Computed values

With PBE, we obtain for Hf2TiSiO8 [P2, No. 3] (remark: doubtful: it includes the strain energy of another functional's geometry) a mixing enthalpy with respect to P2/c HfTiO4 and P2/c HfSiO4 of -5.065 meV atom⁻¹.